Simulation summary

We ran r2SCAN on NbW2O3 [P4/mmm] and found that its maximum magnetic moment on an individual atom is 0.20 μB, its magnetization is 0.14 T, its spin polarization ratio at the Fermi energy (absolute value) is 24 % and its lowest energy among non-FM spin configurations, referenced to FM is 0.0 meV per magnetic atom.
When V3SBr7 [P3m1] is calculated with r2SCAN+U+rVV10, the maximum magnetic moment on an individual atom is 1.80 μB, the magnetization is 0.25 T and the lowest energy among non-FM spin configurations, referenced to FM is 1 meV per magnetic atom.
In experiments on La2CuO4 (Cmce), the ordered moment is 0.5 μB (for Cu, neutron diffraction). We ran r2SCAN+rVV10 on T-La2CuO4 [I4/mmm] and found that its maximum magnetic moment on an individual atom is 0.50 μB, its magnetization is 0.00 T and its lowest energy among non-FM spin configurations, referenced to FM is -94 meV per magnetic atom.
When K6VBiTe3 [P6_3mc] is calculated with r2SCAN (remark: the magnetic order is undecided), the maximum magnetic moment on an individual atom is 2.14 μB, the magnetization is 0.05 T and the lowest energy among non-FM spin configurations, referenced to FM is 1 meV per magnetic atom.
When V2NiB6 [P6/mmm] is calculated with r2SCAN, the maximum magnetic moment on an individual atom is 0.44 μB, the magnetization is 0.00 T, the spin polarization ratio at the Fermi energy (absolute value) is 0.0 % and the lowest energy among non-FM spin configurations, referenced to FM is -4 meV per magnetic atom.
When Ba2HfTcO6 [P4/mmm] is calculated with r2SCAN, the maximum magnetic moment on an individual atom is 1.56 μB, the magnetization is 0.00 T and the lowest energy among non-FM spin configurations, referenced to FM is -274 meV per magnetic atom.
We ran r2SCAN+U on YMn3Al4O12 [Im-3] and found that its maximum magnetic moment on an individual atom is 3.37 μB, its magnetization is 0.00 T and its lowest energy among non-FM spin configurations, referenced to FM is -12 meV per magnetic atom.
When NaLaBiFeO6 [P2_1] is calculated with r2SCAN+U, the maximum magnetic moment on an individual atom is 3.90 μB, the magnetization is 0.00 T and the lowest energy among non-FM spin configurations, referenced to FM is -46.9 meV per magnetic atom.
We ran HSE06 on 1T-VCl2 and found that its maximum magnetic moment on an individual atom is 2.49 μB and its magnetization is 0.00 T.
When MoRhSi [Pnma] is calculated with r2SCAN, the maximum magnetic moment on an individual atom is 0.55 μB, the magnetization is 0.00 T, the spin polarization ratio at the Fermi energy (absolute value) is 0.0 % and the lowest energy among non-FM spin configurations, referenced to FM is -7 meV per magnetic atom.
We ran PBEsol on Cs3CuRhO5 [C2/m] and found that its maximum magnetic moment on an individual atom is 1.15 μB, its magnetization is 0.00 T and its lowest energy among non-FM spin configurations, referenced to FM is -4 meV per magnetic atom.
We ran r2SCAN+U on KBaTiOsO6 [P4/nmm] and found that its maximum magnetic moment on an individual atom is 1.19 μB, its magnetization is 0.00 T and its lowest energy among non-FM spin configurations, referenced to FM is -155 meV per magnetic atom.